Simulation summary

formula & system & functional & remark & Bader charge of the reacting Cu atom at the transition state [e] & Bader charge of the reacting Al atom at the transition state [e] & Bader charge of the reacting C atom at the transition state [e] \\
\hline
pristine Cu(111) & reaction AlMe2(OiPr) → AlMe(OiPr)* + Me* (AlMe2(OiPr) = isopropoxodimethylaluminium) at a full inhibitor layer of acetic acid (bound by AcOH → C2H3O2* + ½ H2; 6.7 per nm²), 1.48 nm² cell & r2SCAN+rVV10 & an unconfirmed saddle; the inhibitors move aside, over an unknown barrier & 0.19 & 2.51 & -0.68 \\